Task: estimate the r2SCAN result for VPd<sub>4</sub>Cu<sub>3</sub> (P4/mmm).
Answer: cell volume per atom 13 Å³/atom